Simulation summary

When a single W adatom on Ag(111) under 3% of biaxial compression is calculated with r2SCAN+rVV10, the d(ad–Ag), shortest, most stable site is 2.77 angstrom, the perpendicular height over the clean surface's highest atom, in the most favorable site is 2.18 angstrom, the Bader charge q in the most favorable site is 0.25 e, the unsigned Hirshfeld spin moment of the adatom in its ground-state adsorption site is 4.41 μB and the ΔE_hcp-fcc is 0.012 eV.